DFT results

- MoScCaO4 (Imma): r²SCAN+U density 4.32 g/cc, E_hull (compound itself excluded from the hull) 16 meV/atom
- Sm(OH)F2·H2O (Cm): vdW-DF-cx density 4.27 g/cc, E_hull (compound itself excluded from the hull) 61 meV/atom